Calculated properties

With r²SCAN+rVV10 with HSE06 band edges, we obtain for TbAs(100) on top of NaBr(100) (remark: this method failed a lab check: a barrier's change between two metals on one substrate; 4f levels left out) an Ec − EF at the interface of 1.40 eV and an EF − Ev at the interface of 3.94 eV.
Calculations on Ag(100) on top of CuBS2(110) with r²SCAN+rVV10 with HSE06 band edges (remark: this method failed a lab check: a barrier's change between two metals on one substrate) yield an Ec − EF at the interface of 1.09 eV and an EF − Ev at the interface of 1.65 eV.
Calculations on TiC(100) on top of KCl(100) with r²SCAN+rVV10 with HSE06 band edges (remark: this method failed a lab check: a barrier's change between two metals on one substrate) yield an Ec − EF at the interface of 2.88 eV and an EF − Ev at the interface of 3.72 eV.
Calculations on YSi(010) on top of tetragonal GeO2(100) with r²SCAN+rVV10 with HSE06 band edges (remark: this method failed a lab check: a barrier's change between two metals on one substrate) yield an Ec − EF at the interface of -0.534 eV and an EF − Ev at the interface of 4.28 eV.
Calculations on CuAl2(110) on top of AlGaN2(100) [wurtzite (11-20)] with r²SCAN+rVV10 with HSE06 band edges (remark: this method failed a lab check: a barrier's change between two metals on one substrate) yield an Ec − EF at the interface of 1.74 eV and an EF − Ev at the interface of 2.65 eV.
With r²SCAN+rVV10 with HSE06 band edges, we obtain for TiSb2(110) on top of BAs(110) (remark: this method failed a lab check: a barrier's change between two metals on one substrate) an Ec − EF at the interface of 1.50 eV and an EF − Ev at the interface of 0.257 eV.
With r²SCAN+rVV10 with HSE06 band edges, we obtain for a Ta(110) coating on Hf-terminated SrHfO3(101) (orthorhombic perovskite structure) an Ec − EF at the interface of 1.91 eV.
With r²SCAN+rVV10 with HSE06 band edges, we obtain for Ru(10-11) on top of AlN(11-20) (remark: this method failed a lab check: a barrier's change between two metals on one substrate) an Ec − EF at the interface of 2.96 eV and an EF − Ev at the interface of 2.68 eV.
With r²SCAN with HSE06 band edges, we obtain for an Er3Si5/ZnS(110) Schottky junction (remark: this method failed a lab check: a barrier's change between two contacts on one III–V crystal; this method failed a lab check: a barrier's change between two nitrides or other such compounds on Si or Ge; 4f levels left out) an Ec − EF at the interface of 1.15 eV and an EF − Ev at the interface of 2.21 eV.
With r²SCAN+rVV10 with HSE06 band edges, we obtain for MoP2(010) on top of CaS(100) (remark: this method failed a lab check: a barrier's change between two metals on one substrate) an Ec − EF at the interface of 1.71 eV and an EF − Ev at the interface of 1.68 eV.
With r²SCAN+rVV10 with HSE06 band edges, we obtain for hexagonal C(0001) on top of BaSnO3(100) (remark: this method failed a lab check: a barrier's change between two metals on one substrate) an Ec − EF at the interface of 0.749 eV and an EF − Ev at the interface of 1.84 eV.
Calculations on the Au(110)–single-layer GaS interface with r²SCAN+rVV10 with HSE06 band edges (remark: this method failed a lab check: a barrier's change between two contacts, against spectra) yield an Ec − EF at the interface of 0.678 eV and an EF − Ev at the interface of 2.60 eV.
Calculations on the ZrC(100)–single-layer SnO interface with r²SCAN+rVV10 with HSE06 band edges (remark: this method failed a lab check: a barrier's change between two contacts, against spectra) yield an Ec − EF at the interface of 1.90 eV and an EF − Ev at the interface of 2.09 eV.
With r²SCAN+rVV10 with HSE06 band edges, we obtain for PrCd(110) on top of BP(110) (remark: this method failed a lab check: a barrier's change between two metals on one substrate; 4f levels left out) an Ec − EF at the interface of 1.30 eV and an EF − Ev at the interface of 0.649 eV.
Calculations on Ag(100) on top of Y2SiO5(10-1) with r²SCAN+rVV10 with HSE06 band edges (remark: this method failed a lab check: a barrier's change between two metals on one substrate) yield an Ec − EF at the interface of 2.62 eV and an EF − Ev at the interface of 3.94 eV.
With r²SCAN+rVV10 with HSE06 band edges, we obtain for Mo(110) on top of K3AuO(110) (remark: this method failed a lab check: a barrier's change between two metals on one substrate) an Ec − EF at the interface of 0.883 eV and an EF − Ev at the interface of 0.524 eV.
Calculations on a V(110) coating on LiTaO3(10−10) (lithium niobate structure) with r²SCAN+rVV10 with HSE06 band edges yield an Ec − EF at the interface of 0.832 eV.
With r²SCAN with hybrid band edges, we obtain for amorphous CaZrO3 on 4H-SiC (remark: a learned potential made the glass; this method failed a lab check: barrier for electrons) a conduction band offset (CaZrO3 relative to 4H-SiC) of 0.176 eV.
Calculations on Al(111) on top of MgTiO3(0001) with r²SCAN+rVV10 with HSE06 band edges (remark: this method failed a lab check: a barrier's change between two metals on one substrate) yield an Ec − EF at the interface of 0.905 eV and an EF − Ev at the interface of 4.36 eV.
With r²SCAN+rVV10 with HSE06 band edges, we obtain for Fm-3m Co2MnSn(100) on Fm-3m SrS(100) (remark: this method failed a lab check: a barrier's change between two metals on one substrate) an Ec − EF at the interface of 0.571 eV and an EF − Ev at the interface of 2.85 eV.
With r²SCAN with HSE06 band edges, we obtain for Er on AlSb(110) (remark: this method failed a lab check: a barrier's change between two contacts on one III–V crystal; this method failed a lab check: a barrier's change between two nitrides or other such compounds on Si or Ge; 4f levels left out) an Ec − EF at the interface of 0.707 eV and an EF − Ev at the interface of 0.864 eV.
Calculations on the MoSi2(110)–single-layer MoTe2 interface with r²SCAN+rVV10 with HSE06 band edges (remark: this method failed a lab check: a barrier's change between two contacts, against spectra) yield an Ec − EF at the interface of 0.569 eV and an EF − Ev at the interface of 0.807 eV.
Calculations on the HfSiS–single-layer WSe2 interface with r²SCAN+rVV10 with HSE06 band edges (remark: this method failed a lab check: a barrier's change between two contacts, against spectra) yield an Ec − EF at the interface of 1.24 eV and an EF − Ev at the interface of 0.509 eV.
Calculations on the Ru(0001)–single-layer Sb2Te3 interface with r²SCAN+rVV10 with HSE06 band edges (remark: the sheet didn't stay whole; this method failed a lab check: a barrier's change between two contacts, against spectra) yield an Ec − EF at the interface of -0.316 eV and an EF − Ev at the interface of 1.05 eV.